Simulation summary

- Ca2Pt4NiGe3 in P-4m2, #115, neutral hydrogen interstitial, 30-atom cell: DFT-PBEsol mean density of states in a window of roughly ±0.4 eV centred on EF 0.562 states/eV per atom
- LiCO2 in P21/c: DFT-HSE06 calculated largest spacing between adjacent energy levels near the Fermi level 5.678 eV, calculated HOMO-LUMO gap 5.678 eV
- MnPdTe4, slab model of the (010) surface, about 8 Å thick ({11-20} on the underlying hexagonal axes), with Fe for the outermost Mn: DFT-PBEsol E_vac − EF 4.75 eV
- A15 Mo3Ir, gallium incorporated on the molybdenum sublattice, 1 in 24: DFT-PBEsol mean density of states in a window of roughly ±0.4 eV centred on EF 1.009 states/eV per atom
- LaBiRu2O6 in R3, #146: DFT-PBEsol (remark: doubtful: the average over energy may be far from the value at the Fermi level itself, and can even change the other way) mean density of states in a window of roughly ±0.4 eV centred on EF 0.709 states/eV per atom
- Mg3Au12In in P4/mmm, #123, neutral magnesium vacancy (site 2 of 2), 32-atom cell, from the pure elements: PET-OMAD-S (machine-learned potential) defect formation enthalpy ΔHf 1.96 eV
- CaMnF6 in Fm-3m, #225: DFT-r2SCAN (remark: doubtful) electron band mass 2.23 m_e
- HoCo2Si2 in I4/mmm, #139: PBEsol+U+SOC net magnetization 0.79 μ_B/atom
- TaNbCu3Al3 in P4mm, neutral Cu vacancy (next to 4 Al, 4 Cu and 4 Nb), 32-atom cell: DFT-r2SCAN mean density of states in a window of roughly ±0.4 eV centred on EF 0.508 states/eV per atom
- Mg5Bi, (10-10) film, about 8 Å thick ({11-20} on the underlying hexagonal axes), with In for the outermost Mg: DFT-HSE06 (remark: doubtful) mean density of states in a window of roughly ±0.2 eV centred on EF 0.302 states/eV per atom
- TaSi2 in P3112, #151, gallium incorporated on the tantalum sublattice, 1 in 9: HSEsol (remark: doubtful: the average over energy may be far from the value at the Fermi level itself, and can even change the other way) mean density of states in a window of roughly ±0.4 eV centred on EF 0.237 states/eV per atom
- Ru2RhCo3 in P3m1, (11-20) surface, 6.6 Å film: DFT-PBEsol γ_surf 3.06 J/m^2
- InGa5P3As3 in Pmm2, #25, neutral phosphorus-on-gallium antisite defect (next to 3 As and 1 P), 24-atom cell, from the pure elements: DFT-HSE06 (remark: doubtful: it includes the strain energy of another functional's geometry) defect formation enthalpy ΔHf 3.11 eV
- Y3Al in Pm-3m, #221, (311) surface, 8.5 Å film: HSE12s (remark: doubtful: it includes the strain energy of another functional's geometry) γ_surf 1.12 J/m^2
- Hf3RhS6 in R-3, #148, (11-20) surface, 12.1 Å film: HSE03 calculated band-gap energy 0.00 eV
- Nb5WMn4 in P4/mmm: DFT-HSE06 (remark: doubtful: it includes the strain energy of another functional's geometry) formation energy 0.46 eV atom⁻¹
- Cs4Cu2SbBi in Amm2, #38, zinc incorporated on the copper sublattice, 25% Zn: DFT (LDA) (remark: doubtful: the moment doesn't fit the electron count, so bands are partly filled on this k-mesh) net μ_spin per cell 0.544 μB, maximum local spin moment 0.164 μB
- ordered Sn0.375Ge0.25Si0.375 in P3m1, #156, neutral silicon vacancy (site 2 of 3), 32-atom cell: DFT-PBEsol mean density of states in a window of roughly ±0.4 eV centred on EF 0.248 states/eV per atom
- Sr4RuGaO8 in Cmmm, neutral Sr interstitial, 28-atom cell: DFT-HSE06 (remark: not the ground state) calculated HOMO-LUMO gap 1.808 eV, net μ_spin per cell 4 μB, maximum local spin moment 1.260 μB
- ZnGa4Al5 in P-1, Ge substituting for Ga (site 2 of 2), 1 in 20: DFT-r2SCAN substitutional energy 0.49 eV
- γ-GaSe, scandium incorporated on the gallium sublattice (site 2 of 2), 1 in 14: vdW-DF3-opt1 (remark: doubtful: this method may have relaxed the cell to another structure than the given one) substitutional energy -1.05 eV
- CaZnSi in P63/mmc, (11-20) surface, 10.4 Å film: MS-B86bl valence band maximum below the vacuum level 3.86 eV
- HfZrSn in P4/nmm, #129, (100) surface, 8.2 Å film: DFT-r2SCAN avg. NN distance rNN 2.944 Å, film thickness measured between the outermost atomic centers 6.586 Å, shortest interatomic distance 2.885 Å
- Ga2Al2NP3 in Pm, #6, arsenic incorporated on the nitrogen sublattice (next to 2 Al and 2 Ga), 1 in 4: DFT-r2SCAN substitutional energy -0.28 eV
- ordered HfSb0.25As0.25P0.5 in P-6m2, #187, (11-20) surface, 7.4 Å film: DFT-PBEsol γ_surf 1.82 J/m^2
- LiAgC2 in P-6m2, #187, (11-20) surface, 9.4 Å film: DFT (LDA) (remark: doubtful: it includes the strain energy of another functional's geometry) γ_surf 0.35 J/m^2
- MgCu6O8 in Fm-3m, #225, neutral magnesium-on-copper antisite defect, 30-atom cell: DFT (LDA) mean density of states in a window of roughly ±0.4 eV centred on EF 0.400 states/eV per atom
- ordered Mg0.125Zn0.875O in I-42m, #121, neutral zinc vacancy (site 2 of 3), 32-atom cell, from the pure elements: DFT-PBEsol defect formation enthalpy ΔHf 5.60 eV
- Ti2Pt9Ge in P4/mmm, #123, copper incorporated on the platinum sublattice (site 1 of 4), 1 in 18: DFT-HSE06 mean density of states in a window of roughly ±0.4 eV centred on EF 0.289 states/eV per atom
- CaMg5Se6 in C2/m, #12: DFT-HSE06 calculated largest spacing between adjacent energy levels near the Fermi level 3.025 eV, calculated HOMO-LUMO gap 3.025 eV
- K3WO3F3 in R3, #146, barium incorporated on the potassium sublattice (site 2 of 3), 1 in 12: r2SCAN0 calculated largest spacing between adjacent energy levels near the Fermi level 5.711 eV, calculated HOMO-LUMO gap 0.682 eV, net μ_spin per cell 1 μB, maximum local spin moment 0.150 μB; vs observed: undoped K3WO3F3 (monoclinic, Cm): band gap 4.3 eV (298 K)
- Co2ZnAl3 in P4/mmm, #123, (101) surface, 5.5 Å film: DFT (LDA) (remark: doubtful: it includes the strain energy of another functional's geometry) γ_surf 2.24 J/m^2